Calculated properties

SnZn2SiAs4(001) surface (space group I-4), top layer a half-occupied layer of As, then ZnSi, from the bulk band edges / DFT (r2SCAN) / electron affinity χ 4.4 eV
GaP, O_P–Mg_Ga complex / DFT (r2SCAN) / lowest calculated energy vs. the NN pair (charge 0, separation 4.52 Å) 1.10 eV
Tl2Pb(SeO4)2 (space group R-3m), O vacancy, site 6c at 0 0 0.32 / r²SCAN+rVV10 with HSE06 band edges (remark: further charges may be stable; The perfect crystal gains by a distortion that a defect or a carrier set off in another calculation, so it is probably unstable at 0 K, and these numbers are for the undistorted form) / E(0/+2) - E_VBM 0.93 eV / E_CBM - E(0/+2) 3.93 eV
ZnSb2O4 (space group P42/mbc), F_O center, Wyck. 8h, x/a = 0.14, y/b = 0.4, z/c = 0 / r²SCAN with HSE06 band edges / E(0/+1) - E_VBM 3.13 eV / E_CBM - E(0/+1) 0.49 eV / E(-1/0) - E_VBM 3.33 eV / E_CBM - E(-1/0) 0.30 eV
Cu6TlS4(105) surface (space group I4/mmm), top layer Cu, then Cu, Cu and S / DFT (r2SCAN) / surface energy σ 0.2 J/m2
rock-salt ScN (space group Fm-3m), Fe_Sc center / r²SCAN with HSE06 band edges / E(+1/+2) - E_VBM 0.05 eV / E_CBM - E(+1/+2) 0.87 eV / E(0/+1) - E_VBM 0.12 eV / E_CBM - E(0/+1) 0.80 eV
Fe3Si2O8 (space group P21/c), (100) surface, ending in O over FeSiO2 / r²SCAN+U / computed Eg,surf 1.36 eV
cubic InN, O_N center, μi fixed by the host's decomposition phases / r²SCAN with HSE06 band edges (remark: further charges may be stable; Its formation energy is below zero at every Fermi level, so either the crystal takes up this defect in bulk, or a competing phase that would limit it isn't listed) / defect formation energy at the valence band maximum (q = +1) -1.28 eV / defect formation energy at the valence band maximum (q = 0) -0.82 eV
MoY6O12 (space group R-3), N_O center, Wyckoff site 18f, x = 0.04, y = 0.18, z = 0.89 / r²SCAN with HSE06 band edges / E(+2/+3) - E_VBM 1.36 eV / E_CBM - E(+2/+3) 2.28 eV
neighborite (MgNaF3), (010) surface, top layer F, then Mg, from the bulk band edges / DFT (r2SCAN) / electron affinity χ 0.6 eV
low-temperature monoclinic BiBaO3 (space group P21/c), Cl_O center, Wyckoff 4e, fractional coordinates (0.31, 0.01, 0.24), defect formation energy minimized over allowed chemical potentials / r²SCAN with HSE06 band edges (remark: further charges may be stable) / defect formation energy at the valence band maximum (q = +1) 2.27 eV
Hf5Ge3 (space group P63/mcm), dilute W solute / DFT (r2SCAN) (remark: it replaces Hf) / dissolution enthalpy under solute-saturated conditions 0.48 eV / misfit volume ΔV -7.1 Å³ per solute atom